Simulation summary

Formula; Space group; Case; Theory; Remark; Result
amorphous multicomponent oxide with In, Ga and Zn cations in a mole ratio of 4:2:3; -; "In atom (bonded to 5 O; to 6 O without the defect; 2.54 Å from the defect) at an O vacancy (charge 0; the missing O was bonded to 3 In and 1 Zn; nearest metals In at 1.8 Å, Zn at 1.8 Å, In at 2.5 Å, In at 3.1 Å and Zn at 3.6 Å)"; r2SCAN meta-GGA; "not checked against measurements; a learned potential made the glass; with the core hole its sign may differ"; "initial-state In 1s binding-energy shift (relative to its element's mean in the defect-free film) 0.38 eV; initial-state In 1s binding-energy shift (relative to the same atom without the defect) 0.58 eV"
monoclinic HfO₂; -; Hf-site C, neutral, C relaxed off-center, resembling a vacancy-interstitial pair; GGA-PBEsol; -; "distance from C to O (the 2 nearest O among the neighbors of C and of its starting site) 1.28 Å; stretching force constant between C and O (the 2 nearest O among the neighbors of C and of its starting site) 36.9 eV/Å²; distance from C to O (the 3rd nearest O among the neighbors of C and of its starting site) 1.31 Å; stretching force constant between C and O (the 3rd nearest O among the neighbors of C and of its starting site) 28.9 eV/Å²; distance from C to O (the 4th nearest O among the neighbors of C and of its starting site) 2.53 Å; stretching force constant between C and O (the 4th nearest O among the neighbors of C and of its starting site) -0.2 eV/Å²"
amorphous SiOC (9 at.% C, no H, modeled as Si₄₂C₁₀O₆₄); -; reaction Si-O + H2O → Si-OH + H-O of one molecule with one Si-O bond, scission of a representative 1.61 Å bond, with 4 O around the attacked silicon and 2 Si subtending 129° at the leaving oxygen; PBE0-D3(BJ) on r2SCAN+rVV10 geometries; "the glass is a bond-switching model; the attacked bond doesn't fully break"; "calculated gap of the cell at Γ (at the transition state) 6.84 eV; calculated gap of the cell at Γ (in the product) 6.82 eV"
TiAl; P4/mmm; free-standing 0.61 nm thick (001) film, indices of the four-atom cell, 3 atomic layers, both faces Al-terminated; r2SCAN meta-GGA; this method missed its lab check on elements' work functions; work function 3.98 eV
adsorbate-free Ru(0001); -; "C atom (bonded to 3 H and C; one of 2 alike) of intact adsorbed SiMe3(NEt2), adsorbate coverage of 0.99 per nm²"; RPBE ΔSCF on r2SCAN+rVV10 geometries; "not checked against measurements; the hole is probably overscreened in this small cell; a charge-transfer final state, so the main line may lie higher"; core-level C 1s binding-energy shift (relative to C bonded to 3 H and C in gaseous SiMe3(NEt2), after adding the adsorbate-free surface's work function) 0.04 eV
a free-standing (112) film of 8 cation layers cut from tetragonal (P42/nmc) ZrO2; -; indexed on a 3.6 × 3.6 × 5.2 Å cell, at -3% biaxial strain, bare; r2SCAN+rVV10; "not checked against measurements; it may have no barrier to the lower form; only metastable"; "mean bond length in cation layer 1 (counted from the surface, mean of both faces) 2.117 Å; mean bond length in cation layer 2 (counted from the surface, mean of both faces) 2.112 Å; mean bond length in cation layer 3 (counted from the surface, mean of both faces) 2.163 Å; mean bond length in cation layer 4 (counted from the surface, mean of both faces) 2.128 Å"
Si₀.₅Ge₀.₅(100)-2×1 with one Cl per dimer atom, post-replacement of 0.8 Cl/nm² with F; -; 1.23 nm² supercell; HSE06//r2SCAN+rVV10; "one random arrangement of the alloy; r2SCAN+rVV10 missed its lab check on level shifts"; shift of the vacuum level from the unmodified surface (against the potential deep in the slab) 0.07 eV
interface-adjacent O vacancy in the Al₂O₃/4H-SiC(0001) heterostructure; -; 5.9 Å into amorphous Al₂O₃ from interface 1 (Si face, (0001), of 4H-SiC), site bonded to 3 Al; HSE06 hybrid DFT; "one site in one model; this method missed its lab check"; isotropic Al-27 hyperfine coupling of the atom with the most spin (charge state +1) 504.4 MHz
clean cobalt (0001) surface; -; "reaction Hf(NMe2)4 → C8H23HfN4* + H* (by C-H scission; Hf(NMe2)4 = tetrakis(dimethylamido)hafnium) at a full inhibitor layer of butanethiol (bound by BuSH → C4H9S* + ½ H2; 6.1 per nm²), less one molecule per cell,, in-plane cell area 1.47 nm², pressure of the gas 10 Pa"; transition-state theory on r2SCAN+rVV10; "not checked against measurements; a surface atom is drawn up, over an unknown barrier; from a constrained structure, not a true saddle; with estimated vibrations"; "Arrhenius activation energy of the reaction from the adsorbed state (250 °C) 3.39 eV; log10 of the prefactor of the reaction from the adsorbed state in s⁻¹ (250 °C) 9.9; log10 of the rate constant of the reaction from the adsorbed state in s⁻¹ (250 °C) -22.8; log10 of the reaction probability per collision (250 °C) -37.0"
amorphous multicomponent oxide with In, Ga and Zn cations in a mole ratio of 10:1:1; -; O atom (neighbours In at 2.17 Å (which has 6 O), In at 2.23 Å (5 O), In at 2.23 Å (5 O), In at 2.27 Å (6 O)), non-defective cell, melt-quench realization 4; r2SCAN ΔSCF; "not checked against measurements; a learned potential made the glass"; core-level O 1s binding-energy shift (relative to its element's mean in the defect-free film) -0.46 eV
dissociative attachment of a free electron to CoCl₂(NH₃) (gas phase, products CoCl(NH₃)⁻ and Cl); -; -; ωB97M-V//ωB97X-D3(BJ); "not checked against measurements; a ground state's spin is unsure"; thermochemical threshold energy at 0 K 3.39 eV
(111)-oriented CoSi₂ with a bare surface ending in the atomic planes Si, Co, Si; -; O atom (bonded to S) of intact adsorbed SOCl2, adsorbate coverage of 0.91 per nm²; r2SCAN on r2SCAN+rVV10 geometries; at best metastable, as a reacted form is lower; "Bader charge of O (ground state) -1.20 e; Bader charge of O (with the core hole, counting its charge) -0.76 e; adsorbate's gain of Bader electrons with the core hole (which overstates the charge transfer) 0.78"
amorphous SiO2 with 4.1 OH per nm²; -; "reaction toluidine → C7H8N* + H* (by N-H scission, opening one of the surface's Si-O bonds; toluidine = p-toluidine), 1.45 nm² cell, gas at 10 Pa"; transition-state theory on optB88-vdW//r2SCAN+rVV10; "r2SCAN+rVV10 missed its lab check on sticking probabilities; one patch of a glass that a learned potential made; the product can fall back, so it assumes a further step that takes 1 s; the slab has a lower form; with estimated vibrations"; "log10 of the net rate per site in s⁻¹, ignoring competing reactions (150 °C) -10.6; log10 of the net rate per site in s⁻¹, ignoring competing reactions (250 °C) -10.8; log10 of the net rate per site in s⁻¹, ignoring competing reactions (350 °C) -11.5; log10 of the net rate per site in s⁻¹, ignoring competing reactions (450 °C) -12.0"
Fe; Im3̄m; C interstitial defect, FM order, most stable configuration, 6 Fe around C, relative to C in diamond; PBEsol on rescaled RPBE geometries; the same calculation in RPBE missed its lab check on heats of solution; solution energy (without zero-point energy) 0.82 eV
gas-phase reaction AlMe2Cl(AsH3) → AlMe2Cl + AsH3; -; -; a collision-limit estimate on CCSD(T)//PBE0-D3(BJ); "not checked against measurements; at the collision or kT/h limit"; log10 of an upper bound on the high-pressure rate constant in s⁻¹ (200 °C) 13.0
am-InGaZnO₄; -; "O atom (bonded to 2 Ga and 1 Zn; 2.49 Å from the defect) at an O vacancy (charge 0; the missing O was bonded to 2 Ga and 2 Zn; nearest metals Ga at 1.4 Å, Zn at 1.6 Å, Zn at 2.3 Å, Ga at 2.4 Å and Zn at 3.5 Å)"; LAK on r2SCAN geometries; "such values missed their lab check; a learned potential made the glass"; quadrupole coupling C_Q of ¹⁷O 4.26 MHz
diffusion of the interstitial C along the Σ3 (111)[1-10] symmetric tilt grain boundary in CsCl-type NiAl; -; -; GGA-PBEsol; not checked against measurements; segregation energy from the same defect in bulk NiAl (negative if bound) -1.21 eV
dissociative attachment of a free electron to BF₂Cl (gas phase, products BFCl⁻ and F); -; -; ωB97M-V//ωB97X-D3(BJ); not checked against measurements; thermochemical threshold energy at 0 K 5.81 eV
Si₂ON₂; Cmc2₁; Si-site K, chemical potentials referenced to the elemental phases; HSE06 hybrid DFT; not checked against measurements; "formation energy with Fermi level in mid gap 8.89 eV; most stable charge with Fermi level in mid gap -2 e; formation energy with Fermi level at valence band top (charge +2) 8.47 eV; formation energy with Fermi level at valence band top (charge +1) 9.40 eV; formation energy with Fermi level at valence band top (charge -1) 12.82 eV; formation energy with Fermi level at valence band top (charge -2) 15.49 eV"
SiO₂/Si(001) (model 4); -; mean line of the regular Si atoms inside the amorphous SiO2 in a stack; r2SCAN ΔSCF on HSE06 geometries; "one small model of the interface; includes this model's interface dipole"; core-level Si 2p binding energy (from the valence band maximum of Si, calibrated to one measured line) 103.51 eV
surface reaction cyclo[CH₂CH₂CH₂CH₂CH₂CH₂](ads) → cyclo[CH₂CH₂CH₂CH₂CH₂CH](ads) + H(ads) on Rh(111); -; -; harmonic transition-state theory on RPBE//rev-vdW-DF2; the reactant is unbound in this method, so this means little; "log10 of the forward rate constant in s⁻¹ (200 °C) 4.4; log10 of the forward rate constant in s⁻¹ (300 °C) 5.9; log10 of the forward rate constant in s⁻¹ (400 °C) 6.9"
gas-phase reaction AlMe2I → AlMeI + Me; -; -; PBE0-D3(BJ); -; "Al-C distance to the leaving ligand in the reactant 1.942 Å; total Wiberg-Mayer bond order to the leaving ligand 0.84; relaxed force constant of the bond that breaks 236 N/m; Bader charge on the leaving ligand in the reactant -0.73 e; electronic dissociation energy to unrelaxed fragments 376 kJ/mol"
pristine p(2×2)-reconstructed Si(100) with buckled dimers; -; "N atom (in C4H13N2Si; bonded to 2 C and Si, and to Si of the surface) of reacted SiH(NMe2)3 (split into C4H13N2Si (on Si) and C2H6N (on Si)), adsorbate coverage of 0.85 per nm²"; r2SCAN on r2SCAN+rVV10 geometries; other products may be lower; "Bader charge of N (ground state) -1.59 e; Bader charge of N (with the core hole, counting its charge) -1.39 e; adsorbate's gain of Bader electrons with the core hole (which overstates the charge transfer) 0.35"
gas-phase dissociative ionization e⁻ + Mo(NCMe)2 → Mo(NCMe) + MeCN⁺ + 2 e⁻; -; NCMe: acetonitrile; PBE0-D3(BJ)//ωB97X-D3(BJ); not checked against measurements; thermochemical threshold energy at 0 K 12.01 eV
gas-phase dissociative electron attachment e⁻ + HfMeF2 → HfF2 + CH3⁻; -; -; B2GP-PLYP-D3(BJ)//ωB97X-D3(BJ); "not checked against measurements; the spin-orbit correction may lower a closed shell slightly too much"; thermochemical threshold energy at 0 K 3.03 eV
CHCCH* dissociation to CHC* + CH* on TaSi₂(101̄2)-Si; -; -; harmonic transition-state theory on r2SCAN+rVV10//rev-vdW-DF2; "the same calculation in rev-vdW-DF2 missed its lab check on barriers; the surface itself rearranges"; "log10 of the forward rate constant in s⁻¹ (200 °C) 0.9; log10 of the forward rate constant in s⁻¹ (300 °C) 3.0; log10 of the forward rate constant in s⁻¹ (400 °C) 4.5; log10 of the backward rate constant in s⁻¹ (300 °C, per site at unit coverages) 0.1"
wurtzite AlN; P6₃mc; Al-site Y, ground-state structure at each charge state q; DD-r2SCAN; not checked against measurements; "transition level above valence band (+1/0) 0.61 eV; pressure coefficient of the transition level's height above the valence band (+1/0) 1 meV/GPa; pressure coefficient of the transition level's depth below the conduction band (+1/0) 43 meV/GPa"
H₂S at the H-terminated 4H-SiC(0001) surface, one H atom per topmost Si; -; associative (non-dissociative) adsorption at 1.02 nm⁻²; r2SCAN+rVV10; -; "shortest nonbonded distance from adsorbate S to surface H 3.30 Å; largest change in S-H bond length on adsorption 0.001 Å"
amorphous Al2O3 with 7.2 OH per nm²; -; "reaction OctPO3H2 → C8H18O3P* + H* (by O-H scission; OctPO3H2 = octylphosphonic acid), 2.22 nm² cell, gas at 10 Pa"; transition-state theory on ωB97M-V//r2SCAN+rVV10; "r2SCAN+rVV10 missed its lab check on sticking probabilities; includes a surface proton's move; one patch of a glass that a learned potential made; other bonds change too; the product can fall back, so it assumes a further step that takes 1 s; the slab has a lower form"; "log10 of the net rate per site in s⁻¹, ignoring competing reactions (150 °C) -0.4; log10 of the net rate per site in s⁻¹, ignoring competing reactions (250 °C) -0.2; log10 of the net rate per site in s⁻¹, ignoring competing reactions (350 °C) 0.0; log10 of the net rate per site in s⁻¹, ignoring competing reactions (450 °C) 0.1"
Cu native-oxide surrogate, Cu₂O(100) with 5.6 bridging OH per square nanometer; -; "reaction C6H6N* + H2O → aniline + OH* at a full inhibitor layer of aniline (bound by aniline + OH* → C6H6N* + H2O; 4.2 per nm²), in-plane cell area 1.43 nm², pressure of the gas 10 Pa"; transition-state theory on optB88-vdW//r2SCAN+rVV10; "r2SCAN+rVV10 missed its lab check on layers' densities and losses; a higher saddle may lie on the way; an unconfirmed saddle; the top comes before the co-reactant splits; with estimated vibrations"; "Arrhenius activation energy of the reaction from the adsorbed state (250 °C) 1.33 eV; log10 of the rate constant of the reaction from the adsorbed state in s⁻¹ (250 °C) 1.9; log10 of the reaction probability per collision (250 °C) -11.0"
dissociation of PBr₂ into PBr and Br in the gas phase; -; -; r2SCAN-D4//ωB97X-D3(BJ); not checked against measurements; bond dissociation energy at 0 K 2.77 eV
AlI3 adsorbed on Al/Co-terminated CoAl(110); -; -; RPBE//rev-vdW-DF2; "the same calculation in rev-vdW-DF2 missed its lab check; an adsorbate has partly split"; "adsorption energy (negative if bound) -2.09 eV; formation energy (against Al(s), HI(g) and H2(g)) -4.77 eV"